DFT results

We ran r²SCAN on Tm2Mo3Si4 in P21/c and found that its imaginary part of the interband dielectric function at 3 eV is 16 and its imaginary part of the interband dielectric function at 5 eV is 10.
We ran r²SCAN on Sr2Pt4ZnSb3 in P-4m2, No. 115 and found that its imaginary part of the interband dielectric function at 3 eV is 7.4 and its imaginary part of the interband dielectric function at 5 eV is 6.4.
We ran r²SCAN on Dy5Ge3B in P63/mcm, No. 193 and found that its imaginary part of the interband dielectric function at 0.5 eV is 35, its imaginary part of the interband dielectric function at 0.75 eV is 25, its imaginary part of the interband dielectric function at 1 eV is 24, its imaginary part of the interband dielectric function at 1.25 eV is 24, its imaginary part of the interband dielectric function at 1.5 eV is 19 and its imaginary part of the interband dielectric function at 2 eV is 15.
We ran r²SCAN on CaNiGa5 in P4/mmm, No. 123 and found that its imaginary part of the interband dielectric function at 3 eV is 16 and its imaginary part of the interband dielectric function at 5 eV is 5.2.
We ran r²SCAN on La4ZnAl3 in P4/mmm, No. 123 and found that its imaginary part of the interband dielectric function at 0.5 eV is 30, its imaginary part of the interband dielectric function at 0.75 eV is 23, its imaginary part of the interband dielectric function at 1 eV is 34, its imaginary part of the interband dielectric function at 1.25 eV is 46, its imaginary part of the interband dielectric function at 1.5 eV is 37 and its imaginary part of the interband dielectric function at 2 eV is 22.
We ran r²SCAN on Sc2Rh2Ga3Al in Cm, No. 8 and found that its imaginary part of the interband dielectric function at 3 eV is 13 and its imaginary part of the interband dielectric function at 5 eV is 8.7.
When BaCu2Sn2 in C2/m, No. 12 is calculated with r²SCAN, the imaginary part of the interband dielectric function at 0.5 eV is 18, the imaginary part of the interband dielectric function at 0.75 eV is 17, the imaginary part of the interband dielectric function at 1 eV is 14, the imaginary part of the interband dielectric function at 1.25 eV is 15, the imaginary part of the interband dielectric function at 1.5 eV is 17 and the imaginary part of the interband dielectric function at 2 eV is 16.
We ran r²SCAN on Zr4RuCu in Cmmm and found that its imaginary part of the interband dielectric function at 3 eV is 18 and its imaginary part of the interband dielectric function at 5 eV is 12.
We ran r²SCAN on LaRh5 in Imma and found that its imaginary part of the interband dielectric function at 0.5 eV is 148, its imaginary part of the interband dielectric function at 0.75 eV is 84, its imaginary part of the interband dielectric function at 1 eV is 57, its imaginary part of the interband dielectric function at 1.25 eV is 46, its imaginary part of the interband dielectric function at 1.5 eV is 40 and its imaginary part of the interband dielectric function at 2 eV is 30.
When CaIn5 in Cmmm, No. 65 is calculated with r²SCAN, the imaginary part of the interband dielectric function at 3 eV is 7.8 and the imaginary part of the interband dielectric function at 5 eV is 2.3.
When LaY4Pd5 in P4/mmm, No. 123 is calculated with r²SCAN, the imaginary part of the interband dielectric function at 3 eV is 6.2 and the imaginary part of the interband dielectric function at 5 eV is 9.5.
We ran r²SCAN on Ca2Ir in C2/m, No. 12 and found that its imaginary part of the interband dielectric function at 0.5 eV is 27, its imaginary part of the interband dielectric function at 0.75 eV is 33, its imaginary part of the interband dielectric function at 1 eV is 25, its imaginary part of the interband dielectric function at 1.25 eV is 16, its imaginary part of the interband dielectric function at 1.5 eV is 17 and its imaginary part of the interband dielectric function at 2 eV is 13.
We ran r²SCAN on Hf2TiZnN in P4/mmm, No. 123 and found that its imaginary part of the interband dielectric function at 0.5 eV is 20, its imaginary part of the interband dielectric function at 0.75 eV is 32, its imaginary part of the interband dielectric function at 1 eV is 23, its imaginary part of the interband dielectric function at 1.25 eV is 20, its imaginary part of the interband dielectric function at 1.5 eV is 20 and its imaginary part of the interband dielectric function at 2 eV is 19.
When LaZn2Sn2 in I4/mmm, No. 139 is calculated with r²SCAN, the imaginary part of the interband dielectric function at 3 eV is 19 and the imaginary part of the interband dielectric function at 5 eV is 6.3.
We ran r²SCAN on MoSi2-type Zr2Pd in I4/mmm and found that its imaginary part of the interband dielectric function at 3 eV is 13 and its imaginary part of the interband dielectric function at 5 eV is 10.
When Y3Ga4Si2 in C2/m, No. 12 is calculated with r²SCAN, the imaginary part of the interband dielectric function at 3 eV is 13 and the imaginary part of the interband dielectric function at 5 eV is 9.6.
When La4Pt2In5 in P2/m is calculated with r²SCAN, the imaginary part of the interband dielectric function at 3 eV is 11 and the imaginary part of the interband dielectric function at 5 eV is 7.4.
When MgNiSi2 in Cmcm, No. 63 is calculated with r²SCAN, the imaginary part of the interband dielectric function at 0.5 eV is 18, the imaginary part of the interband dielectric function at 0.75 eV is 18, the imaginary part of the interband dielectric function at 1 eV is 21, the imaginary part of the interband dielectric function at 1.25 eV is 32, the imaginary part of the interband dielectric function at 1.5 eV is 35 and the imaginary part of the interband dielectric function at 2 eV is 32.
When Sc3Pd3Ge2Si in P-62m, No. 189 is calculated with r²SCAN, the imaginary part of the interband dielectric function at 0.5 eV is 40, the imaginary part of the interband dielectric function at 0.75 eV is 21, the imaginary part of the interband dielectric function at 1 eV is 15, the imaginary part of the interband dielectric function at 1.25 eV is 15, the imaginary part of the interband dielectric function at 1.5 eV is 15 and the imaginary part of the interband dielectric function at 2 eV is 16.
We ran r2SCAN+rVV10 on Y5TeSe5 in C2/m, No. 12 and found that its imaginary part of the interband dielectric function at 0.5 eV is 12, its imaginary part of the interband dielectric function at 0.75 eV is 18, its imaginary part of the interband dielectric function at 1 eV is 5.8, its imaginary part of the interband dielectric function at 1.25 eV is 3.5, its imaginary part of the interband dielectric function at 1.5 eV is 2.2 and its imaginary part of the interband dielectric function at 2 eV is 1.3.
We ran r²SCAN on NdMo6Se8 in R-3 and found that its imaginary part of the interband dielectric function at 0.5 eV is 7.4, its imaginary part of the interband dielectric function at 0.75 eV is 4.0, its imaginary part of the interband dielectric function at 1 eV is 2.5, its imaginary part of the interband dielectric function at 1.25 eV is 3.9, its imaginary part of the interband dielectric function at 1.5 eV is 4.6 and its imaginary part of the interband dielectric function at 2 eV is 11.
We ran r²SCAN on V2AsN in P63/mmc, No. 194 and found that its imaginary part of the interband dielectric function at 3 eV is 14 and its imaginary part of the interband dielectric function at 5 eV is 9.3.
We ran r2SCAN+rVV10 on SnAs2Po4 in R-3m, No. 166 and found that its imaginary part of the interband dielectric function at 0.5 eV is 130, its imaginary part of the interband dielectric function at 0.75 eV is 176, its imaginary part of the interband dielectric function at 1 eV is 172, its imaginary part of the interband dielectric function at 1.25 eV is 93, its imaginary part of the interband dielectric function at 1.5 eV is 71 and its imaginary part of the interband dielectric function at 2 eV is 22.
When NbBeBi in Cmcm, No. 63 is calculated with r2SCAN+rVV10, the imaginary part of the interband dielectric function at 3 eV is 19 and the imaginary part of the interband dielectric function at 5 eV is 8.5.